When the initial uptake of MoCl5 after the inhibitor methanethiol (100 Pa; a layer with a one-molecule gap in each cell wherever it stays) on clean TiN(100) vs. a-SiO2 with 4.1 OH/nm² (precursor pressure of 10 Pa) is calculated with transition-state theory on optB88-vdW//r2SCAN+rVV10 (no better than guessing on published processes) (remark: r2SCAN+rVV10 missed its lab check on sticking probabilities; first steps on ideal surfaces, not a film's selectivity; one patch of a glass that a learned potential made; the slab has a lower form; this approach missed its lab check on selectivity; uptake on SiO2 may be too low; uptake on TiN(100) is rough), the log10(rate on TiN(100) / rate on SiO2) at 250 °C is -0.1.